Calculations on a C$_{i}^{0}$ center in TiWAl$_6$ in C2/m (24-atom cell, from the pure elements) with SCAN (remark: doubtful: it includes the strain energy of another functional's geometry) yield a defect formation enthalpy ΔH$_f$ of 1.19 eV.
With DFT-PBEsol, we obtain for a (110) film of Li2AgCd (about 9 Å thick) a calculated energy gap of 0.00 eV.
Calculations on a sheet of Bi2Te3 in R-3m (2 layers) with PBE+D3(BJ) yield an ionisation energy of 4.96 eV. Measurements on Bi2Te3 (R-3m) find an ionisation energy of 5.3 eV (photoemission threshold).
Calculations on As$_2$Se$_2$S in C2/m with HSE06+D3(BJ) (remark: doubtful: it includes the strain energy of another functional's geometry) yield a mixing energy relative to As$_2$Se$_3$ and As$_2$S$_3$ in the C2/m structure of 14.75 meV per atom.
With DFT-PBE, we obtain for Ca$_2$Si$_3$B in R32 a formation enthalpy of -0.26 eV atom⁻¹.
With DFT-PBE, we obtain for a Mo$_{Nb}$ center in Li$_2$NbBiO$_6$ in R3 (1 in 4) a substitution energy of 1.83 eV.
Calculations on the (11-20) surface of R8 Si in R-3 (7.1 Å film, hydrogen-capped) with LAK yield an EA of 3.23 eV.
Calculations on the (10$\bar{1}$0) facet of CoCu$_3$Sn$_4$ in P$\bar{3}$m1 (7.0 Å film) with DFT-PBEsol yield an E$_{vac}$ − E$_F$ of 4.21 eV.
With hybrid DFT (HSE06), we obtain for a Si$_{C}$ center in a sheet of C (5.56% Si) (remark: doubtful: the k-mesh, or the interpolation on it, may be too coarse) an ionisation energy of 4.34 eV.
Calculations on a Ga$_{Si}$ center in ordered Si$_{0.5}$Ge$_{0.5}$ in Cmc2$_1$ (under +2.4% of biaxial strain in the (10-10) plane, 12.5% Ga) with DFT-PBEsol yield a unit-cell edge length a of 4.007 Å, a cell length b of 6.679 Å, a lattice parameter c of 6.618 Å, an average distance from the dopant site to its 4 nearest neighbors of 2.461 Å and a relative change in mean atomic volume of -0.430 %.
With DFT (r2SCAN), we obtain for the (1 0 0) facet of CaZnBiF in P4/nmm (8.4 Å film) an ionisation energy of 2.80 eV.
With DFT-PBE, we obtain for a neutral V interstitial in TiVO3 in R-3 (40-atom cell, from the pure elements) (remark: not the ground state) a defect formation enthalpy ΔH$_f$ of 1.75 eV.
With optB88-vdW, we obtain for a Va$_{Rb}^{0}$ center in RbAu$_3$O$_2$ in P$\bar{3}$m1 (36-atom cell, from the pure elements) (remark: doubtful: it includes the strain energy of another functional's geometry) a defect formation enthalpy ΔH$_f$ of 3.43 eV.
With DFT-PBE, we obtain for the (110) surface of HfTiO4 in I41md (7.1 Å film) (remark: doubtful: it includes the strain energy of another functional's geometry) a surface energy σ of 0.93 J/m².
With DFT-PBEsol, we obtain for a Mn$_{Mo}$ center in ordered W$_{0.5}$Mo$_{0.5}$Pt in Pmm2 (1 in 8) a density of states within about 0.4 eV of the Fermi energy of 0.662 states/eV per atom, an electron spin polarization in an energy window around E$_F$ of 4.10 %, a total magnetic moment per cell of 3.095 μB and a max. atomic spin moment m$_s$ of 2.962 μB.
With PBE+D3(BJ), we obtain for ZrPCl in P3m1 (under +0.8% of biaxial strain in the (0001) plane) a unit-cell edge length a of 3.691 Å and a lattice parameter c of 5.900 Å.
With HSE06@PBE, we obtain for the (0001) facet of α-Ga$_2$O$_3$ (9.0 Å film) a calculated energy gap of 4.63 eV. When bulk Ga2O3 (α, corundum, R-3c) is measured, the band gap is 5.1 eV.
With DFT-PBEsol, we obtain for the (1 1 0) facet of fcc Cu (7.6 Å film) a ⟨d$_{NN}$⟩ of 2.467 Å, a slab thickness d between the centres of the outermost atoms of 6.160 Å and a minimum atomic pair distance r$_{min}$ of 2.466 Å.
Calculations on the (0 1 0) facet of ordered Na$_{0.5}$Li$_{0.5}$O$_4$Cl in Amm2 (10.2 Å film) with PET-OMat-S (machine-learned potential) yield a surface energy σ of 0.10 J/m².
Calculations on the (11$\bar{2}$0) facet of ordered Ga$_{0.6}$Al$_{0.4}$As$_{0.6}$Sb$_{0.4}$ in R3m (4.1 Å film) with DFT-PBEsol yield a calculated energy gap of 1.47 eV.
With DFT (r2SCAN), we obtain for the (11$\bar{2}$0) facet of KHgAs in P6$_3$/mmc (9.0 Å film) a ⟨d$_{NN}$⟩ of 2.787 Å, a slab thickness d between the centres of the outermost atoms of 7.269 Å and a minimum atomic pair distance r$_{min}$ of 2.482 Å.
Calculations on the (11$\bar{2}$0) facet of SrMg$_2$Bi$_2$ in P$\bar{3}$m1 (4.8 Å film) with DFT-PBEsol yield an EA of 3.17 eV.
With DFT-PBEsol, we obtain for the (1 0 0) facet of MoGeSi in Pnma (6.2 Å film) a density of states within about 0.2 eV of the Fermi energy of 0.582 states/eV per atom.
Calculations on LaAuO2 in R-3m with MS2 (remark: doubtful: it includes the strain energy of another functional's geometry) yield a formation enthalpy of -2.26 eV atom⁻¹.
With LDA+SOC, we obtain for a Ta$_{Nb}$ center in WC-type NbN in P$\bar{6}$m2 (25% Ta) a density of states within about 0.4 eV of the Fermi energy of 0.119 states/eV per atom.
Calculations on the (1 1 0) facet of ZrTaC$_2$ in P4/mmm (6.9 Å film) with DFT-PBE yield a surface energy σ of 1.44 J/m².
Calculations on a neutral Si vacancy (next to 1 C) in CSi3 in P3m1 (36-atom cell, C-rich) with PET-OMat-S (machine-learned potential) yield a defect formation enthalpy ΔH$_f$ of -0.04 eV.
Calculations on the (11-20) surface of InAl2AsSb2 in P3m1 (6.6 Å film) with DFT-PBE yield a surface energy σ of 0.45 J/m².
Calculations on a neutral Se-on-Te antisite in MoSeTe in P-6m2 (24-atom cell) with GLLB-SC yield a calculated maximum bandgap in the neighbourhood of the Fermi energy of 0.680 eV and a calculated energy separation between the highest filled and lowest empty states of 0.680 eV.
Calculations on the (0 1 0) facet of Ga$_3$PAs$_2$ in Imm2 (5.9 Å film) with DFT (r2SCAN) yield a surface energy σ of 0.78 J/m².
Calculations on Te-site Sb (next to 1 Nb and 2 W) in a sheet of NbTe4W (+3% in-plane biaxial strain, 1 in 24 substituted) with DFT (LDA) yield an E$_{vac}$ − E$_F$ of 5.24 eV.
Calculations on an ultrathin sheet of NbWSe$_4$ in Pmn2$_1$ (1 layer) with DFT (LDA) (remark: doubtful: it includes the strain energy of another functional's geometry) yield a formation enthalpy of -0.54 eV atom⁻¹.